DFT results

Q: What does HSE06 give for O interstitial defect in the vicinity of the orthorhombic HfO2(100)/a-SiO2 interface (6.2 Å inside a-SiO2 from interface 2, Si coordination number 2 (q = 0) and 2 (q = -2)) (remark: one site in one model; its depth differs with its charge)?
A: The net spin moment (charge state -2) is 0.00 μB, the length of the O atom's shortest bond, to Si (charge state -2) is 1.599 Å and the intrinsic atomic orbital (IAO) charge of the O atom (charge state -2) is -0.92 e.

Task: estimate the HSE06 result for a Ga vacancy with added 3 H near the interface of amorphous SiO2 on amorphous InGaZnO4 (model 2) (d_int = 2.4 Å (in a-InGaZnO4, from interface #1)) (remark: one site in one model).
Answer: net spin moment (charge state +3) 1 μB and largest Hirshfeld spin of one atom, on O (charge state +3) 0.48 μB

Q: What does HSE06 give for a Si dangling bond (backed by three O) near the interface of SiO2 on Si(001) (3.1 Å into the amorphous SiO2 from interface 1) (remark: one site in one model)?
A: The net spin moment (charge state +1) is 0.00 μB, the length of the Si atom's shortest bond, to O (charge state +1) is 1.574 Å and the intrinsic atomic orbital (IAO) charge of the Si atom (charge state +1) is 1.84 e.

Task: estimate the HSE06 result for a C dangling bond (backed by three Si, a C adatom over a second-layer C) with added H near the interface of SiO2 on the polar faces of 4H-SiC (0.4 Å into the amorphous SiO2 from interface 1, the Si face, (0001), of 4H-SiC against SiO2) (remark: one site in one model; the defect moves or rebonds away from this site).
Answer: net spin moment (charge state +2) 0.00 μB

Q: What does HSE06 give for Fe_Ga with added H near the a-Al2O3/a-InGaZnO4 interface (d_int = 2.3 Å (in a-InGaZnO4, from interface #1)) (remark: one site in one model)?
A: The net spin moment (charge state 0) is 4 μB and the largest Hirshfeld spin of one atom, on Fe (charge state 0) is 3.59 μB.